First-principles data

crystal; symmetry; functional; Γ-point frequency of the computational cell's topmost phonon branch [cm-1]
zinc-blende tin carbide; -; DFT (PBE); 605.8
chalcopyrite lithium gallium telluride; I-42d; PET-MAD-S 1.6+D3(BJ) (machine-learned potential); 341.3